## YGa4AlN6 (No. 156)
HSE06+BSE results
refractive index n at 589 nm with electron-hole interaction: 2.508